Within DFT-PBEsol, Cu₈OSe₃ [F-43m] (remark: doubtful: the cell and its end members may not have kept one structure) is found to have an energy of mixing from Cu2O and Cu2Se in the Pn-3m structure of 89.86 meV/atom.

Cu₄OSe [P-43m] was studied in vdW-DF3-opt1 (remark: doubtful: the cell and its end members may not have kept one structure), where its energy of mixing from Cu2O and Cu2Se in the Pn-3m structure equals -6.160 meV/atom.